| Formula | System | Theory | Minimum W–P interatomic distance in charge state +3 [Å] | Minimum W–P interatomic distance in charge state +2 [Å] | Minimum W–P interatomic distance in charge state +1 [Å] |
|---|---|---|---|---|---|
| InP | W interstitial defect (W_i) | HSE06 | 2.42 | 2.47 | 2.34 |